Calculated properties

| crystal | system | functional | remark | electric quadrupole interaction constant C_Q(⁶⁷Zn) [MHz] |
|---|---|---|---|---|
| low-density non-crystalline InGaZnO4 (mass density 4.75 g/cm³) | Zn atom (bonded to 4 O at 1.90 to 2.00 Å), quenched sample no. 3, free of defects | LAK on r²SCAN geometries | such values missed their lab check; a learned potential made the glass | 26.9 |